Bi2SSe2 (C2/m, No. 12) (0.5 GPa) was studied in r2SCAN+rVV10, where its average volume per atom equals 29 Å³/atom.